Formula & Space group & System & Functional & Result \\
\hline
cubic Y₂O₃ & - & (N_O–Al_Y) defect complex, charge +3, C1 symmetry, atom: the defect's Al, with 3 O and 1 N as neighbours & r2SCAN & largest eigenvalue of the on-site force-constant matrix (all other atoms held fixed) 30.6 eV/Å²; intermediate principal value of the onsite force-constant tensor Φ_ii (all other atoms clamped) 27.7 eV/Å²; on-site IFC (softest axis, other atoms fixed) 21.0 eV/Å² \\
zinc-blende SiGe & F-43m & P on Ge's site next to interstitial O, an ordered alloy, charge -1, C2v symmetry, atom: the defect's P, with 4 Si and 1 O as neighbours & r2SCAN & largest eigenvalue of the on-site force-constant matrix (all other atoms held fixed) 14.6 eV/Å²; intermediate principal value of the onsite force-constant tensor Φ_ii (all other atoms clamped) 13.5 eV/Å²; on-site IFC (softest axis, other atoms fixed) 8.92 eV/Å² \\
HfO₂ & Pca2₁ & (Sr_Hf–C_O) defect complex, charge -2, at a 4-fold site of O, C1 symmetry, atom: the defect's C, with 1 O, 3 Hf and 1 Sr as neighbours & r2SCAN & largest eigenvalue of the on-site force-constant matrix (all other atoms held fixed) 32.7 eV/Å²; intermediate principal value of the onsite force-constant tensor Φ_ii (all other atoms clamped) 14.4 eV/Å²; on-site IFC (softest axis, other atoms fixed) 11.7 eV/Å² \\
monoclinic ZrO2 & P21/c & N on O's site next to Y on Zr's site, charge +3, at a 3-fold site of O, C1 symmetry, atom: the defect's N, with 2 O and 2 Zr as neighbours & r2SCAN & largest eigenvalue of the on-site force-constant matrix (all other atoms held fixed) 43.1 eV/Å²; intermediate principal value of the onsite force-constant tensor Φ_ii (all other atoms clamped) 29.2 eV/Å²; on-site IFC (softest axis, other atoms fixed) 4.81 eV/Å² \\
AlN & - & (Li_Al–C_N) defect complex, charge -2, C3v symmetry, atom: the defect's C, with 3 Al and 1 Li as neighbours & r2SCAN & largest eigenvalue of the on-site force-constant matrix (all other atoms held fixed) 26.4 eV/Å²; intermediate principal value of the onsite force-constant tensor Φ_ii (all other atoms clamped) 26.3 eV/Å²; on-site IFC (softest axis, other atoms fixed) 10.1 eV/Å² \\
GaN & - & (Fᵢ–Mg_Ga) defect complex, charge 0, Cs symmetry, atom: the defect's Mg, with 1 F, 4 N and 2 Ga as neighbours & r2SCAN & largest eigenvalue of the on-site force-constant matrix (all other atoms held fixed) 17.8 eV/Å²; intermediate principal value of the onsite force-constant tensor Φ_ii (all other atoms clamped) 17.5 eV/Å²; on-site IFC (softest axis, other atoms fixed) 12.7 eV/Å² \\
cassiterite (SnO₂) & - & (Hᵢ–Ga_Sn) defect complex, charge 0, Cs symmetry, atom: the defect's H, with 1 O as neighbours & r2SCAN & largest eigenvalue of the on-site force-constant matrix (all other atoms held fixed) 41.5 eV/Å²; intermediate principal value of the onsite force-constant tensor Φ_ii (all other atoms clamped) 4.09 eV/Å²; on-site IFC (softest axis, other atoms fixed) 2.61 eV/Å²; decrease in harmonic zero-point energy on replacing hydrogen with deuterium 93 meV \\
C & Fd-3m & (O_C–Al_C) defect complex, charge 0, Cs symmetry, atom: the defect's O, with 2 C and 1 Al as neighbours & r2SCAN & largest eigenvalue of the on-site force-constant matrix (all other atoms held fixed) 47.1 eV/Å²; intermediate principal value of the onsite force-constant tensor Φ_ii (all other atoms clamped) 29.7 eV/Å²; on-site IFC (softest axis, other atoms fixed) 19.9 eV/Å² \\